First-principles data

We ran rVV10 on a calcium-on-bismuth substitution (Ca_Bi) (site 2 of 2) in SrBi2O4 (C2/m) (on 1 of 8 sublattice sites) and found that its M_tot per cell is 1 Bohr magnetons and its maximum site-projected spin moment is 0.284 Bohr magnetons.
We ran r²SCAN+D3(BJ)-ATM on In substituting for Hg in HgGeF6 (R-3) (1 in 4) (remark: doubtful) and found that its M_tot per cell is 0.000 Bohr magnetons and its maximum site-projected spin moment is 0.000 Bohr magnetons.
We ran LDA on Ge substituting for O in AgNCO (P21/m) (1 in 8) and found that its M_tot per cell is 1.999 Bohr magnetons.
We ran r2SCAN on a niobium-on-magnesium substitution (Nb_Mg) in cubic magnesium germanide (on 1 of 32 sublattice sites) (remark: doubtful: the moment doesn't fit the electron count, so bands are partly filled on this k-mesh) and found that its M_tot per cell is 2.778 Bohr magnetons and its maximum site-projected spin moment is 1.414 Bohr magnetons.
When a germanium-on-arsenic substitution (Ge_As) (4-fold site) in Ba3PAs (Cmmm) (on 1 of 6 sublattice sites) is calculated with r²SCAN+D3(BJ)-ATM, the M_tot per cell is 1 Bohr magnetons and the maximum site-projected spin moment is 0.531 Bohr magnetons.
When a tin-on-bismuth substitution (Sn_Bi) in In2PBi (I-42d) (on 1 of 8 sublattice sites) is calculated with r²SCAN+D3(BJ)-ATM (remark: doubtful), the M_tot per cell is 0.000 Bohr magnetons and the maximum site-projected spin moment is 0.000 Bohr magnetons.
When a neutral selenium vacancy defect (Vac_Se) (site 2 of 2) in HfSn3S6Se2 (Pm) (simulation box of 24 atoms) is calculated with optB86b-vdW, the M_tot per cell is 0.001 Bohr magnetons and the maximum site-projected spin moment is 0.000 Bohr magnetons.
We ran SCAN+rVV10 on a bismuth-on-tellurium substitution (Bi_Te) in ordered Mg0.25Cd0.75Se0.5Te0.5 (Cmm2) (on 1 of 8 sublattice sites) (remark: doubtful: the moment doesn't fit the electron count, so bands are partly filled on this k-mesh) and found that its M_tot per cell is 0.713 Bohr magnetons and its maximum site-projected spin moment is 0.145 Bohr magnetons.
We ran r2SCAN on neutral titanium on the indium site (Ti_In) (site 1 of 2) in CaIn2TiO6 (R3) (simulation box of 40 atoms) and found that its M_tot per cell is 0.926 Bohr magnetons and its maximum site-projected spin moment is 0.189 Bohr magnetons.
We ran r²SCAN+rVV10 on a neutral phosphorus vacancy defect (Vac_P) (site 6 of 6) in In3GaAl2P6 (Cm) (simulation box of 36 atoms) and found that its M_tot per cell is 1 Bohr magnetons and its maximum site-projected spin moment is 0.077 Bohr magnetons.
We ran r2SCAN on a lead-on-titanium substitution (Pb_Ti) in CaTiF5 (C2/c) (16.7% Pb substitution) and found that its M_tot per cell is 4 Bohr magnetons and its maximum site-projected spin moment is 0.700 Bohr magnetons.
When Te substituting for At (site 1 of 2) in LaFAt2 (R3m) (1 in 14) is calculated with r2SCAN, the M_tot per cell is 1 Bohr magnetons and the maximum site-projected spin moment is 0.517 Bohr magnetons.
We ran PBEsol on a tellurium-on-iodine substitution (Te_I) (site 2 of 2) in K2ScTlI6 (R3) (on 1 of 24 sublattice sites) and found that its M_tot per cell is 1 Bohr magnetons and its maximum site-projected spin moment is 0.386 Bohr magnetons.
We ran PBEsol on a gallium-on-cobalt substitution (Ga_Co) (site 5 of 5) in IrCo14Ni (P4/mmm) (on 1 of 28 sublattice sites) (remark: doubtful) and found that its M_tot per cell is 44.5 Bohr magnetons.
When B substituting for C (site 2 of 2) in RbKPdC2 (P3m1) (1 in 12) is calculated with r2SCAN (remark: doubtful), the M_tot per cell is 1 Bohr magnetons and the maximum site-projected spin moment is 0.245 Bohr magnetons.
When a neutral S vacancy (site 2 of 3) in Hf2Zr2S3Se5 (P1) (48-atom cell) is calculated with LDA (remark: doubtful), the M_tot per cell is 0.396 Bohr magnetons and the maximum site-projected spin moment is 0.066 Bohr magnetons.
We ran r2SCAN on a rhodium-on-tantalum substitution (Rh_Ta) in tantalum pentoxide (Ta2O5) (Cmmm) (on 1 of 12 sublattice sites) and found that its M_tot per cell is 2 Bohr magnetons and its maximum site-projected spin moment is 0.716 Bohr magnetons.
When a ruthenium-on-indium substitution (Ru_In) in indium disilicate (In2Si2O7) (C2/m) (on 1 of 6 sublattice sites) is calculated with vdW-DF, the M_tot per cell is 1 Bohr magnetons and the maximum site-projected spin moment is 0.789 Bohr magnetons.
When an aluminum-on-tin substitution (Al_Sn) in HfSnS4 (P-3m1) (25% Al substitution) is calculated with r²SCAN+D3(BJ) (remark: doubtful: the moment doesn't fit the electron count, so bands are partly filled on this k-mesh), the M_tot per cell is 0.717 Bohr magnetons and the maximum site-projected spin moment is 0.238 Bohr magnetons.
We ran optB86b-vdW+U on a nickel-on-germanium substitution (Ni_Ge) in hexagonal GST-147 (P-3m1) (on 1 of 4 sublattice sites) and found that its M_tot per cell is 1.999 Bohr magnetons and its maximum site-projected spin moment is 1.408 Bohr magnetons.
When Pb substituting for Ta in M'-YTaO4 (P2/c) (1 in 4) is calculated with r2SCAN, the M_tot per cell is 1 Bohr magnetons and the maximum site-projected spin moment is 0.251 Bohr magnetons.
We ran vdW-DF2 on a tungsten-on-aluminum substitution (W_Al) in 3R-copper aluminum oxide (on 1 of 13 sublattice sites) and found that its M_tot per cell is 3 Bohr magnetons and its maximum site-projected spin moment is 2.132 Bohr magnetons.
We ran r2SCAN on a zinc-on-vanadium substitution (Zn_V) in indium vanadate (InVO4) (Cmcm) (on 1 of 6 sublattice sites) and found that its M_tot per cell is 3 Bohr magnetons and its maximum site-projected spin moment is 0.888 Bohr magnetons.
We ran r2SCAN on a neutral gallium vacancy defect (Vac_Ga) (next to 2 As and 2 P) in ordered Ga0.5Al0.5P0.25As0.75 (Pmm2) (simulation box of 32 atoms) (remark: doubtful: the moment doesn't fit the electron count, so bands are partly filled on this k-mesh) and found that its M_tot per cell is 1.889 Bohr magnetons and its maximum site-projected spin moment is 0.243 Bohr magnetons.
We ran r2SCAN on a sulfur-on-chlorine substitution (S_Cl) (site 1 of 2) in ordered RbCl0.75Br0.25 (I4/mmm) (on 1 of 15 sublattice sites) and found that its M_tot per cell is 1 Bohr magnetons and its maximum site-projected spin moment is 0.864 Bohr magnetons.
When a phosphorus-on-sulfur substitution (P_S) (site 2 of 2) in Ga3Se2S (P3m1) (on 1 of 6 sublattice sites) is calculated with LDA (remark: doubtful), the M_tot per cell is 0.122 Bohr magnetons and the maximum site-projected spin moment is 0.045 Bohr magnetons.
We ran r²SCAN+rVV10 on B substituting for C in MgCN2 (I-42d) (1 in 8) and found that its M_tot per cell is 1 Bohr magnetons and its maximum site-projected spin moment is 0.257 Bohr magnetons.
We ran WC on Bi substituting for Te in Ag2ZnSnS3Te (P1) (1 in 5) (remark: doubtful: the moment doesn't fit the electron count, so bands are partly filled on this k-mesh) and found that its M_tot per cell is 0.750 Bohr magnetons and its maximum site-projected spin moment is 0.304 Bohr magnetons.
When a cadmium-on-lanthanum substitution (Cd_La) in hexagonal lanthanum oxide (on 1 of 18 sublattice sites) is calculated with PBEsol, the M_tot per cell is 1 Bohr magnetons and the maximum site-projected spin moment is 0.134 Bohr magnetons.
We ran AM05 on Ti substituting for Cu in chalcopyrite CuInS2 (I-42d) (25% Ti) (remark: doubtful: the moment doesn't fit the electron count, so bands are partly filled on this k-mesh) and found that its M_tot per cell is 2.221 Bohr magnetons and its maximum site-projected spin moment is 1.350 Bohr magnetons.
We ran r2SCAN on an oxygen-on-chlorine substitution (O_Cl) (site 1 of 3) in CsCaMnCl6 (C2) (on 1 of 18 sublattice sites) and found that its M_tot per cell is 11 Bohr magnetons and its maximum site-projected spin moment is 3.765 Bohr magnetons.
When a cadmium-on-manganese substitution (Cd_Mn) (next to 4 Br and 2 S) in MnBiS2Br (C2/m) (on 1 of 6 sublattice sites) is calculated with r2SCAN (remark: not the ground state), the M_tot per cell is 25 Bohr magnetons and the maximum site-projected spin moment is 4.556 Bohr magnetons.